Task: estimate the r2SCAN+rVV10 result for trigonal BeF₂(101̄1) grown on cubic AlAs(110).
Answer: work of separation 0.644 J m-2, shortest distance across the interface 1.81 Å and potential step due to the interface dipole 0.740 eV